{"compound": "TiV2Fe3", "space_group": "P-3m1", "method": "GGA-PBEsol", "ρ × λ (directional average) [10⁻¹⁶ Ω m²]": 8.284, "product of resistivity and electron mean free path in the ab plane [10⁻¹⁶ Ω m²]": 8.597, "c-axis resistivity scaling figure of merit (ρ_0λ) [10⁻¹⁶ Ω m²]": 7.723, "ΔE_mix vs. Pm-3m TiFe and Pm-3m VFe [meV per atom]": 12.69}